DFT results

r²SCAN+rVV10 gives Hf substituting for Sc in ScCo (Pm-3m) (1 in 16) (remark: doubtful: the moment doesn't fit the electron count, so bands are partly filled on this k-mesh) a calculated E_gap (HOMO-LUMO) of 0.000 eV.
HSEsol gives ZrPdGe (Pnma, #62) a calculated E_gap (HOMO-LUMO) of 0.000 eV.